DFT results

Compound	Space group	Functional	Shear modulus [GPa]	Young's modulus [GPa]	Poisson ratio	Density [g/cm³]	Hydrostatic bulk modulus [GPa]	Universal anisotropy index
tetragonal barium gold indium silicide Ba2Au4InSi3	P-4m2	DFT-r2SCAN	31.9	84.5	0.32	9.34	80.1	0.30